DFT results

SiGe (space group R-3m), (11-20) surface, d_slab = 7.9 Å, hydrogen termination by DFT-LDA (remark: doubtful: it includes the strain energy of another functional's geometry) => γ (relative to bulk and molecular H2) 0.111 J/m2
carbon (C) (space group Fd-3m), (111) surface, d_slab = 4.1 Å, hydrogen termination by r2SCAN meta-GGA => γ (relative to bulk and molecular H2) -0.939 J/m2
α-elemental tin (space group Fd-3m), (110) surface, d_slab = 9.4 Å, hydrogen termination by MACE-MPA-0 (machine-learned potential) => γ (relative to bulk and molecular H2) 0.358 J/m2
Si2GeSn (space group P3m1), (11-20) surface, d_slab = 8.1 Å, hydrogen termination by PET-MAD-S 1.6 (machine-learned potential) => γ (relative to bulk and molecular H2) 0.270 J/m2
ST12 germanium, (001) surface, d_slab = 8.8 Å, hydrogen termination by PET-OMAD-S (machine-learned potential) => γ (relative to bulk and molecular H2) 0.440 J/m2
GeSi3 (space group P21/m), (010) surface, 7.8 Å film, hydrogen-capped by RPBE (remark: doubtful: it includes the strain energy of another functional's geometry) => γ (relative to bulk and molecular H2) 0.179 J/m2
3C-SiC (space group F-43m), (110) surface, 9.3 Å film, hydrogen-capped by DFT (PBE) => γ (relative to bulk and molecular H2) -0.176 J/m2
Ge3Si (space group R3m), (11-20) surface, d_slab = 4.0 Å, hydrogen termination by r2SCAN meta-GGA => γ (relative to bulk and molecular H2) 0.270 J/m2
SnGeSi (space group P3m1), (11-20) surface, d_slab = 8.3 Å, hydrogen termination by PET-OMat-S (machine-learned potential) => γ (relative to bulk and molecular H2) 0.167 J/m2
SnGe (space group P6_3mc), (10-10) surface, d_slab = 7.4 Å, hydrogen termination by DFT-LDA => γ (relative to bulk and molecular H2) 0.328 J/m2
hexagonal diamond elemental silicon (space group P6_3/mmc), (10-10) surface, d_slab = 10.0 Å, hydrogen termination by DFT (PBE) => γ (relative to bulk and molecular H2) 0.106 J/m2
SiSn (space group Imm2), (010) surface, 11.1 Å film, hydrogen-capped by PET-OMat-S (machine-learned potential) => γ (relative to bulk and molecular H2) 0.160 J/m2
SnSi3 (space group Pmma), (100) surface, 4.0 Å film, hydrogen-capped by DFT-LDA => γ (relative to bulk and molecular H2) 0.009 J/m2
SnSi2Ge3 (space group Imm2), (010) surface, d_slab = 6.1 Å, hydrogen termination by SevenNet-0 (machine-learned potential) => γ (relative to bulk and molecular H2) 0.062 J/m2
Si3Ge2Sn (space group P3m1), (11-20) surface, d_slab = 4.1 Å, hydrogen termination by DFT-LDA (remark: doubtful: it includes the strain energy of another functional's geometry) => γ (relative to bulk and molecular H2) 0.023 J/m2
SnGeSi4 (space group P3m1), (11-20) surface, 8.1 Å film, hydrogen-capped by DFT (PBE) => γ (relative to bulk and molecular H2) 0.114 J/m2
SnSi2 (space group I-4m2), (100) surface, 4.1 Å film, hydrogen-capped by SCAN (remark: doubtful: it includes the strain energy of another functional's geometry) => γ (relative to bulk and molecular H2) 0.205 J/m2
Si3GeSn2 (space group Imm2), (100) surface, d_slab = 8.2 Å, hydrogen termination by DFT (PBEsol) => γ (relative to bulk and molecular H2) 0.249 J/m2
SnSiGe2 (space group R3m), (11-20) surface, d_slab = 6.2 Å, hydrogen termination by DFT (PBEsol) => γ (relative to bulk and molecular H2) 0.246 J/m2
SnGe5 (space group C2/m), (110) surface, d_slab = 7.9 Å, hydrogen termination by DFT-LDA (remark: doubtful: it includes the strain energy of another functional's geometry) => γ (relative to bulk and molecular H2) 0.336 J/m2
SiGe5 (space group I-4m2), (100) surface, 6.0 Å film, hydrogen-capped by DFT-LDA => γ (relative to bulk and molecular H2) 0.136 J/m2
zinc-blende tin monocarbide, (110) surface, d_slab = 8.9 Å, hydrogen termination by DFT (PBEsol) => γ (relative to bulk and molecular H2) -0.220 J/m2
GeSi5 (space group P3m1), (11-20) surface, d_slab = 5.9 Å, hydrogen termination by optB88-vdW (remark: doubtful: it includes the strain energy of another functional's geometry) => γ (relative to bulk and molecular H2) 0.191 J/m2
Ge4Si (space group C2/m), (100) surface, d_slab = 11.5 Å, hydrogen termination by DFT (PBEsol) => γ (relative to bulk and molecular H2) 0.428 J/m2